Computed values

Q: What does transition-state theory on RPBE with r2SCAN+rVV10's prefactor give for a single Co adatom on Ru(0001) under 3% of biaxial compression (remark: not checked against measurements)?
A: The jump rate per path along the easiest diffusion direction at 25 °C is 9.2e+08 s⁻¹, the jump rate per path along the easiest diffusion direction at 100 °C is 4.5e+09 s⁻¹, the jump rate per path along the easiest diffusion direction at 250 °C is 2.7e+10 s⁻¹ and the jump rate per path along the easiest diffusion direction at 400 °C is 7.3e+10 s⁻¹.

Task: estimate the transition-state theory on RPBE with r2SCAN+rVV10's prefactor result for a single adatom of Ru on W(110) with one quarter of its top-layer sites taken by Ag (remark: not checked against measurements; the added element's arrangement is assumed).
Answer: jump rate per path along the easiest diffusion direction at 25 °C 4e-23 s⁻¹, jump rate per path along the easiest diffusion direction at 100 °C 4.4e-16 s⁻¹, jump rate per path along the easiest diffusion direction at 250 °C 4.6e-08 s⁻¹ and jump rate per path along the easiest diffusion direction at 400 °C 0.0013 s⁻¹

Q: What does transition-state theory on r2SCAN+rVV10 give for a single Rh adatom on the Cu(110) surface (remark: this method missed its lab check on barriers)?
A: The jump rate per path along the easiest diffusion direction at 25 °C is 140000 s⁻¹, the jump rate per path along the easiest diffusion direction at 100 °C is 3.9e+06 s⁻¹, the jump rate per path along the easiest diffusion direction at 250 °C is 1.8e+08 s⁻¹ and the jump rate per path along the easiest diffusion direction at 400 °C is 1.5e+09 s⁻¹.

Q: What does transition-state theory on PBEsol with r2SCAN+rVV10's prefactor give for a single Mo adatom on one layer of pseudomorphic Nb on Mo(110) (remark: not checked against measurements; the added element's arrangement is assumed)?
A: The jump rate per path along the easiest diffusion direction at 25 °C is 3.2e+06 s⁻¹, the jump rate per path along the easiest diffusion direction at 100 °C is 4.6e+07 s⁻¹, the jump rate per path along the easiest diffusion direction at 250 °C is 9.7e+08 s⁻¹ and the jump rate per path along the easiest diffusion direction at 400 °C is 5.3e+09 s⁻¹.

Task: estimate the transition-state theory on RPBE with r2SCAN+rVV10's prefactor result for a single N adatom on the Ta(110) surface (remark: the same calculation in r2SCAN+rVV10 missed its lab check on barriers).
Answer: jump rate per path along the easiest diffusion direction at 25 °C 2.5e-09 s⁻¹, jump rate per path along the easiest diffusion direction at 100 °C 5.2e-05 s⁻¹, jump rate per path along the easiest diffusion direction at 250 °C 4.2 s⁻¹ and jump rate per path along the easiest diffusion direction at 400 °C 2300 s⁻¹

Task: estimate the transition-state theory on HSE06//r2SCAN+rVV10 with r2SCAN+rVV10's prefactor result for Cu/Cl/Si(100)-(2×1) (single Cu adatom, one Cl per dimer atom) (remark: the same calculation in r2SCAN+rVV10 missed its lab check on barriers; the adatom is metastable, as it's lower once it enters or rearranges the surface; may depend on the cell and k-mesh).
Answer: jump rate per path along the easiest diffusion direction at 25 °C 5.4e+08 s⁻¹, jump rate per path along the easiest diffusion direction at 100 °C 3.4e+09 s⁻¹, jump rate per path along the easiest diffusion direction at 250 °C 2.7e+10 s⁻¹ and jump rate per path along the easiest diffusion direction at 400 °C 8.8e+10 s⁻¹

Q: What does transition-state theory on RPBE with r2SCAN+rVV10's prefactor give for an isolated copper adatom on the (111) surface of iridium subjected to 3% tensile biaxial strain (remark: not checked against measurements; only a scale, as the barrier is under 3 kT)?
A: The jump rate per path along the easiest diffusion direction at 250 °C is 1.2e+11 s⁻¹ and the jump rate per path along the easiest diffusion direction at 400 °C is 2.4e+11 s⁻¹.

Q: What does transition-state theory on r2SCAN+rVV10 give for a Rh adatom on Cl-covered Rh(111) (θ = 0.25 ML) (remark: not checked against measurements; the program warned about an electronic state; the slab's magnetism may be an artefact; the added element's arrangement is assumed; the prefactor is assumed, and may be tenfold off)?
A: The jump rate per path along the easiest diffusion direction at 25 °C is 36000 s⁻¹, the jump rate per path along the easiest diffusion direction at 100 °C is 2.1e+06 s⁻¹, the jump rate per path along the easiest diffusion direction at 250 °C is 2.2e+08 s⁻¹ and the jump rate per path along the easiest diffusion direction at 400 °C is 3.2e+09 s⁻¹.